Simulation summary

Task: estimate the GGA-PBEsol result for Pca2₁ HfO2 (single-domain (111) epitaxial film at -1% in-plane biaxial strain, 1 ∥ long axis, 3 ∥ polarization defined relative to the fluorite phase) (remark: not checked against measurements).
Answer: elastic constant C44 94 GPa, elastic constant C55 99 GPa and elastic constant C66 140 GPa

Q: What does harmonic transition-state theory on RPBE//rev-vdW-DF2 give for the reaction SiCl3F* → SiCl2F* + Cl* on Co/Si-terminated CoSi(100) (remark: DFT didn't follow the whole path)?
A: The log10 of the backward rate constant in site⁻¹ s⁻¹ at 300 °C and unit coverages is -1.0 and the common logarithm of the reaction probability per molecule striking the surface from the gas at 300 °C is -11.9.

Q: What does r²SCAN give for an O atom (bonded to 3 Ga; to 2 Ga and 1 Zn without the defect; 1.89 Å from the defect) at an O vacancy (charge +2; the missing O was bonded to 1 In and 2 Ga; nearest metals Ga at 1.9 Å, Ga at 2.0 Å, In at 2.6 Å, In at 3.0 Å and Zn at 3.5 Å) in low-density a-InGaZnO4 (ρ = 5.24 g/cm³) (remark: such values missed their lab check; a learned potential made the glass)?
A: The ¹⁷O quadrupolar coupling constant C_Q is 5.58 MHz and the ηQ is 0.28.

Task: estimate the HSE06-D3(BJ) on r2SCAN+rVV10 geometries result for one Ne atom on free-standing pristine monolayer 1H-MoSe2 (remark: r2SCAN+rVV10 missed its lab check on the few such cases measured; partly strain, at r2SCAN+rVV10's lattice constant).
Answer: potential energy at the permeation saddle point relative to infinite gas–sheet separation 7.23 eV, translocation barrier measured from the physisorption minimum 7.27 eV and overall permeation barrier measured from the well inside the opening 0.129 eV

Q: What does HSE06 on r2SCAN geometries give for an In atom (with a share of the trapped electrons; neighbours O at 2.24, 2.30, 2.51 and 2.54 Å; nearest metal Ga at 3.23 Å; 3.88 Å from the defect) at interstitial H (charge -1; as a hydroxyl; nearest metals Ga at 2.4 Å, In at 2.6 Å, In at 2.7 Å, Ga at 2.8 Å and Ga at 2.9 Å) in amorphous In-Ga-O with In:Ga = 1:1 (remark: such values missed their lab check, which had only other elements; a learned potential made the glass; the structure isn't a minimum in HSE06; metals trap two of the electrons, and in HSE06 such forms are almost never as stable as charge +1; includes a lasting rearrangement of the glass; the sign means little, as η is near 1)?
A: The ¹¹⁵In quadrupolar coupling constant C_Q is 293 MHz and the ηQ is 0.87.

Q: What does PBEsol + Boltzmann transport give for C11b MoSi2(110) roughened by a half-monolayer strip of its own atoms between two straight steps (step spacing ≈ 11.8 Å, surface cell area 106 Å²) (remark: the same calculation in r2SCAN missed its lab check on pure metals)?
A: The non-specularity 1 − p of electron scattering (0 if specular) is 0.224, the surface-scattering contribution to the resistivity–thickness product per surface, thick-film limit, averaged over current directions is 18.10 μΩ cm nm, the surface-scattering resistivity × thickness per surface of a thick film, for transport along the steps in the [1-1-1] direction is 10.54 μΩ cm nm and the added resistivity times thickness per surface of a thick film (current perpendicular to [1-1-1], across the steps) is 25.47 μΩ cm nm.

Task: estimate the PBEsol ΔSCF on r2SCAN+rVV10 geometries result for an N atom (in C12H31N4W; bonded to 2 C and W; accepting an H bond from O) of reacted W(NtBu)2(NMe2)2 (turned into C12H31N4W (with H from the slab, on O)) on OH-terminated amorphous Al2O3 (7.2 OH nm⁻²) (coverage 0.45 × 10¹⁴ cm⁻²) (remark: its lab check passed, but had no case like this; one small patch, and a learned potential made the glass; the surface is metastable, as it has a lower form; other products may be lower).
Answer: N 1s XPS binding energy referred to the vacuum level of the surface before adsorption and calibrated to a single measured peak 403.62 eV

Q: What does r2SCAN+rVV10 on rescaled rev-vdW-DF2 geometries give for near-surface diffusion of atomic C into the Ru(0001) slab (carbon coverage 1.7 nm⁻², from the most favorable site on the surface to the most favorable one at most 2.15 Å beneath it)?
A: The overall energy barrier without zero-point correction is 1.69 eV.

Q: What does r2SCAN ΔSCF on r2SCAN+rVV10 geometries give for a C atom (in C9H24HfN3; bonded to 3 H and N; one of 3 alike) of the adsorbed product of the step Hf(NEtMe)4 → Hf(NEtMe)3* + NEtMe* on clean Si(100)-p(2×2) with buckled dimers (coverage 0.85 × 10¹⁴ cm⁻²) (remark: not checked against measurements; the product may have lower forms)?
A: The C 1s BE shift with respect to C attached to 3 H and one N in gas-phase tetrakis(ethylmethylamino)hafnium is 0.25 eV, the initial-state C 1s CLS (ref. C bound to 3 H and N in TEMAH gas) is 1.76 eV and the final-state component of ΔBE(C 1s) vs. C bound to 3 H and N in Hf(NEtMe)4(g) is -1.51 eV.

Q: What does r2SCAN+rVV10 give for one Ne atom in SiO2 glass (saddle point at a single cell's diffusion bottleneck, in an Si9O9 ring, centered 2.62 Å from the closest atom of the guest-free glass, closest contact d(Ne–O) = 2.69 Å) (remark: a learned potential made the glass)?
A: The highest harmonic eigenfrequency of the guest with the glass immobilised is 160 cm-1 and the harmonic vibrational frequency of the guest's 2nd highest mode with the glass atoms frozen is 50 cm-1.

Q: What does transition-state theory on r2SCAN+rVV10 give for the reaction SiH2(NEt2)2 → SiH(NEt2)2* + H* (SiH2(NEt2)2 = bis(diethylamino)silane) on bare Mo(110) (1.12 nm² cell, gas at 10 Pa) (remark: this method missed its lab check on sticking probabilities; an upper limit; crowded by its periodic images; no saddle was found)?
A: The base-10 logarithm of the per-site net rate in s⁻¹ at 150 °C, assuming no competing reactions is 4.3, the base-10 logarithm of the per-site net rate in s⁻¹ at 250 °C, assuming no competing reactions is 4.2, the base-10 logarithm of the per-site net rate in s⁻¹ at 350 °C, assuming no competing reactions is 4.2 and the base-10 logarithm of the per-site net rate in s⁻¹ at 450 °C, assuming no competing reactions is 4.2.

Task: estimate the r2SCAN-D4//ωB97X-D3(BJ) result for the electron-impact fragmentation of FSO3H gas into the cation SO2(OH)⁺ and the atomic anion F⁻ (parent molecule: fluorosulfonic acid) (remark: not checked against measurements).
Answer: thermochemical onset at 0 K 10.73 eV